Computed values

We ran r²SCAN+U and HSE06 on TbNi(SO4)(OH)3 (#62) and found that its strongest infrared line is 1094 cm-1, its strongest infrared line's intensity is 1001 km/mol, its total infrared intensity is 8652 km/mol and its highest polar longitudinal frequency is 3643 cm-1.

When cesium hexabromotungstate(IV) (Cs2WBr6) (#225) is calculated with r²SCAN+U+rVV10 and HSE06, the strongest infrared line is 209 cm-1, the strongest infrared line's intensity is 438 km/mol, the total infrared intensity is 578 km/mol and the highest polar longitudinal frequency is 225 cm-1.

We ran r²SCAN on BaZn2(BO3)2 (#19) and found that its strongest infrared line is 1213 cm-1, its strongest infrared line's intensity is 1262 km/mol, its total infrared intensity is 7421 km/mol and its highest polar longitudinal frequency is 1410 cm-1.

When Li2CoCl4 (#10) is calculated with r²SCAN+U and HSE06, the strongest infrared line is 201 cm-1, the strongest infrared line's intensity is 553 km/mol, the total infrared intensity is 1787 km/mol and the highest polar longitudinal frequency is 364 cm-1.

When Cu2Ga2Se3S (C2) is calculated with r²SCAN, the strongest infrared line is 327 cm-1, the strongest infrared line's intensity is 393 km/mol, the total infrared intensity is 1446 km/mol and the highest polar longitudinal frequency is 349 cm-1.

When AgBi2F8 (#12) is calculated with r²SCAN and HSE06, the strongest infrared line is 104 cm-1, the strongest infrared line's intensity is 1024 km/mol, the total infrared intensity is 4148 km/mol and the highest polar longitudinal frequency is 449 cm-1.

When AgAsO3 (C2/m) is calculated with r²SCAN, the strongest infrared line is 508 cm-1, the strongest infrared line's intensity is 735 km/mol, the total infrared intensity is 2995 km/mol and the highest polar longitudinal frequency is 735 cm-1.

We ran r²SCAN+rVV10 and r²SCAN on InVTe2O8 (#14) and found that its strongest infrared line is 677 cm-1, its strongest infrared line's intensity is 1142 km/mol, its total infrared intensity is 11448 km/mol and its highest polar longitudinal frequency is 992 cm-1.

We ran r²SCAN on Y(SeO4)F (#12) and found that its strongest infrared line is 795 cm-1, its strongest infrared line's intensity is 815 km/mol, its total infrared intensity is 3777 km/mol and its highest polar longitudinal frequency is 1021 cm-1.

We ran r²SCAN+U and HSE06 on Ti3NbO8 (#12) and found that its strongest infrared line is 126 cm-1, its strongest infrared line's intensity is 3651 km/mol, its total infrared intensity is 25391 km/mol and its highest polar longitudinal frequency is 824 cm-1.

We ran r²SCAN on half-Heusler yttrium platinum antimonide and found that its strongest infrared line is 184 cm-1, its strongest infrared line's intensity is 103 km/mol, its total infrared intensity is 151 km/mol and its highest polar longitudinal frequency is 187 cm-1.

We ran r²SCAN+rVV10 and r²SCAN on Be2(BO3)(OH)·H2O (#1) and found that its strongest infrared line is 2543 cm-1, its strongest infrared line's intensity is 3980 km/mol, its total infrared intensity is 12877 km/mol and its highest polar longitudinal frequency is 3634 cm-1.

When Sc6ReO12 (R-3) is calculated with r²SCAN and HSE06, the strongest infrared line is 465 cm-1, the strongest infrared line's intensity is 4976 km/mol, the total infrared intensity is 24814 km/mol and the highest polar longitudinal frequency is 786 cm-1.

When Ho5Re2O12 (#12) is calculated with PBEsol+U, the strongest infrared line is 332 cm-1, the strongest infrared line's intensity is 2681 km/mol, the total infrared intensity is 15968 km/mol and the highest polar longitudinal frequency is 836 cm-1.

When La2HfO5 (#63) is calculated with r²SCAN, the strongest infrared line is 326 cm-1, the strongest infrared line's intensity is 2279 km/mol, the total infrared intensity is 8192 km/mol and the highest polar longitudinal frequency is 719 cm-1.

We ran r²SCAN+U and HSE06 on Ni2FeGeO6 (#1) and found that its strongest infrared line is 527 cm-1, its strongest infrared line's intensity is 1115 km/mol, its total infrared intensity is 7397 km/mol and its highest polar longitudinal frequency is 724 cm-1.

We ran r²SCAN+U and HSE06 on double perovskite La2NiPtO6 and found that its strongest infrared line is 541 cm-1, its strongest infrared line's intensity is 1077 km/mol, its total infrared intensity is 7391 km/mol and its highest polar longitudinal frequency is 653 cm-1.

When FeAs4 (#20) is calculated with r²SCAN, the strongest infrared line is 306 cm-1, the strongest infrared line's intensity is 689 km/mol, the total infrared intensity is 2537 km/mol and the highest polar longitudinal frequency is 342 cm-1.

We ran r²SCAN+rVV10 and r²SCAN on Ce(IO3)4 (P42/n) and found that its strongest infrared line is 673 cm-1, its strongest infrared line's intensity is 3994 km/mol, its total infrared intensity is 13813 km/mol and its highest polar longitudinal frequency is 830 cm-1.

When Bi2ZnO4 (C2/m) is calculated with r²SCAN, the strongest infrared line is 133 cm-1, the strongest infrared line's intensity is 1616 km/mol, the total infrared intensity is 5745 km/mol and the highest polar longitudinal frequency is 588 cm-1.

When BeB2C2 (#59) is calculated with r²SCAN, the strongest infrared line is 1266 cm-1, the strongest infrared line's intensity is 1446 km/mol, the total infrared intensity is 4157 km/mol and the highest polar longitudinal frequency is 1349 cm-1.

When CuInW2O8 (#15) is calculated with r²SCAN, the strongest infrared line is 745 cm-1, the strongest infrared line's intensity is 2682 km/mol, the total infrared intensity is 12478 km/mol and the highest polar longitudinal frequency is 853 cm-1.

When Na2P2S6 (#11) is calculated with r²SCAN, the strongest infrared line is 526 cm-1, the strongest infrared line's intensity is 1036 km/mol, the total infrared intensity is 2892 km/mol and the highest polar longitudinal frequency is 693 cm-1.

We ran r²SCAN on Al4GeS7 (#31) and found that its strongest infrared line is 410 cm-1, its strongest infrared line's intensity is 1156 km/mol, its total infrared intensity is 5880 km/mol and its highest polar longitudinal frequency is 553 cm-1.